Computed values

Q: What does RPBE give for SiO2 (P3121) (α-quartz type, relaxed shear deformation along [-12-1-3] on (01-11)) (remark: the indices depend on the axes' setting, which may be turned 180° about c from the usual one; past the peak, where the crystal may have given way)?
A: The shear component of the Cauchy stress at an imposed shear strain of 34.1% is 12.7 GPa.

Task: estimate the r2SCAN result for SnO2 (P42/mnm) with a substitutional bromine concentration of 1.7×10²¹ cm⁻³ (3.12% of the oxygen positions) (periodic array of neutral dopants, at the undoped r2SCAN lattice, site symmetry m, no spin-orbit coupling) (remark: not checked against measurements; another form is close in energy, and other methods may prefer it).
Answer: Fermi level position above the CBM 1.539 eV

Task: estimate the r2SCAN+rVV10 result for a Si dangling bond (backed by three Si, a centre of the Pb family) near the interface of Si(001)/SiO2 interface, model 4 (1.3 Å into the Si from interface 1, total charge 0, reaction: Si• + H2 → Si-H + H) (remark: one path at one site in one model; the released atom ends up bonded, not free; the same calculation in HSE06 missed its lab check).
Answer: initial-state energy relative to the isolated neutral dangling bond and gas-phase H2 0.31 eV, transition-state energy, ETS, with the bare neutral dangling bond and H2 in the gas phase as the energy zero 0.83 eV, EFS relative to neutral DB + H2(g) 0.44 eV and reaction energy for infinitely separated reactants and products 1.20 eV

Q: What does ωB97X-D3(BJ) give for gaseous In(NCO)2⁺ (singlet, cation of: bis(isocyanato)indium)?
A: The stockholder (Hirshfeld) charge on In is 1.19 e and the Hirshfeld charge on each isocyanato ligand is -0.10 e.

Q: What does r2SCAN give for an O atom (bonded to 2 In and 2 Zn at 2.01 to 2.23 Å) in amorphous indium gallium zinc oxide with an atomic ratio of In:Ga:Zn = 1:3:6 (quenched structure 1, no defects) (remark: such values missed their lab check; a learned potential made the glass)?
A: The C_Q(¹⁷O) is 3.23 MHz and the EFG asymmetry parameter η is 0.23.

Q: What does r2SCAN+rVV10 give for a hexagonal wurtzite Al0.75Sc0.25N(0001) slab between the Ta-terminated (111) surfaces of two TaC electrodes shorted together (idealized single-domain stack with sharp interfaces, film of 8 cation planes with minority cations ordered in zigzag chains, its in-plane lattice imposed on TaC (NaCl prototype)) (remark: not checked against measurements)?
A: The out-of-plane electric field E_film (negative if opposed to the polarization P) is -5.3 MV/cm.

Q: What does r2SCAN give for the 90° Lomer dislocation in ZnTe (F-43m) (Burgers vector b = 1/2⟨110⟩, ξ = ⟨110⟩, glide on (001), lowest-energy core configuration among those tried, dipole supercell, d_core–core = 21 Å) (remark: not checked against measurements; the crystal between the cell's cores is strongly sheared)?
A: The min. bond angle (Te core) is 89 degrees, the maximum bond angle at the Te core is 125 degrees, the (ΔV/V_bulk)_min of the atomic Voronoi cells at the Te core is -8.3 % and the max[(V_Voronoi − V_bulk)/V_bulk] over atoms at the Te core is 21.5 %.

Q: What does rev-vdW-DF2//r2SCAN+rVV10 give for HI on Si(111) terminated by one H atom per surface Si atom (molecular adsorption, coverage 0.87 nm⁻²) (remark: not checked against measurements)?
A: The ΔE_ads (negative means binding) is -0.15 eV.

Task: estimate the ωB97M-V//ωB97X-D3(BJ) result for the gas-phase dissociation Mo(NtBu)(NMe2)2⁻ → Mo(NtBu)(NMe2) + NMe2⁻ (remark: not checked against measurements).
Answer: E_diss at 0 K 3.30 eV

Q: What does rev-vdW-DF2 give for the reaction 2 Ni(dmap)2(g) + SiH3CH3(g) → Ni2Si(s) + 4 CH3N(CH3)CH2C(CH3)O(g) + 3 H2(g) + CH4(g) (dmap: 1-dimethylamino-2-propoxide) (remark: this method missed its lab check, putting depositions too far uphill)?
A: The electronic energy of reaction is -0.02 eV, the thermodynamic driving force as ΔG of reaction at 200 °C, each gas at 1 bar is -4.93 eV, the thermodynamic driving force as ΔG of reaction at 300 °C, each gas at 1 bar is -5.82 eV and the thermodynamic driving force as ΔG of reaction at 400 °C, each gas at 1 bar is -6.71 eV.

Task: estimate the rev-vdW-DF2 result for the band of the bend of GeH bonded to three Ge (4 modes per cell) at the reacting site after the step SiH2Cl2(g) → SiHCl2* + H* (at two bonded surface atoms (bare Ge and bare Ge)) on otherwise H-terminated Ge(110) (1.4 nm² surface cell) (remark: not checked against measurements; the product may have lower forms).
Answer: IR band intensity per simulation cell (electric field along the surface normal) 2.0 km/mol

Q: What does transition-state theory on HSE06-D3(BJ)//r2SCAN+rVV10 with a ωB97M-V cluster correction give for the reaction SiH2Cl2(g) → SiH2Cl* + Cl* (dissociative adsorption) at the two atoms of one dimer (bare Ge and bare Ge) on H-passivated Si0.75Ge0.25(001)-2×1, except at the reaction site, pseudomorphic to Si with −1.0% in-plane strain (2.36 nm² supercell) (remark: r2SCAN+rVV10 missed its lab check on barriers; one random arrangement of the alloy)?
A: The log10[k(800 °C)/s⁻¹], starting from the adsorbed state is 9.7 and the log10[k(1000 °C)/s⁻¹], starting from the adsorbed state is 10.0.